Calculated properties

| compound | space group | system | functional | remark | result |
|---|---|---|---|---|---|
| NbAlW10 | P-1 | - | DFT-PBEsol | - | bulk modulus 285 GPa |
| CaSiZn2 | R-3m, rhombohedral | - | BEEF-vdW | - | density of states within about 0.2 eV of the Fermi energy 0.462 states/eV per atom; average electron speed at the Fermi level 6.201 10⁵ m/s |
| ordered BaAgAs0.5P0.5 | P-6m2, hexagonal | - | B3LYP | - | volume 28.6 Å3/atom |
| Pd2Tl3 | P-3m1, trigonal | - | PBEsol+DMFT | - | largest paramagnetic-state d-shell local moment at long times 0.006 μB; largest instantaneous d-shell magnetic moment 0.671 μB; ratio of the quasiparticle effective mass to the band mass 1.011 |
| Hf3O8Sn | I-42m, tetragonal | biaxially strained by +3.6% in the (001) plane, cell otherwise fixed | DFT-PBEsol | - | E_strained − E_unstrained 48.58 meV atom⁻¹; average in-plane normal stress (+ tensile, − compressive) 18.02 GPa |
| Au2CuIn2Sn | P-4m2, tetragonal | - | DFT-PBEsol | - | density of states within about 0.2 eV of the Fermi energy 0.369 states/eV per atom |
| AgAu2MnS4 | I-42m, tetragonal | - | MACE-MPA-0 (machine-learned potential) | - | E_f -0.12 eV atom⁻¹ |
| Ga5InP3Sb3 | P3m1, trigonal | using the InAl5P3Sb3 cell parameters | DFT (r2SCAN) | - | lowest zone-centre optic mode frequency (negative when imaginary) 29.42 1/cm |
| Br2ClInSr | P21/m, monoclinic | (001) in-plane biaxial strain of +2.4% | DFT-PBEsol | - | E_strained − E_unstrained 2.684 meV atom⁻¹; average in-plane normal stress (+ tensile, − compressive) 0.533 GPa |
| PbRh2Sn3 | Fmm2, orthorhombic | at 6 GPa | PET-MAD-S 1.6 (machine-learned potential) | without LO-TO splitting | highest Γ-point phonon frequency 220 1/cm |
| CGe4Si | P3m1, trigonal | - | HISS | - | density of states within about 0.2 eV of the Fermi energy 0.036 states/eV per atom |
| ordered GeS0.8Se0.2 | I4/mmm, tetragonal | - | PET-OMAD-S (machine-learned potential) | - | E_f -0.26 eV atom⁻¹ |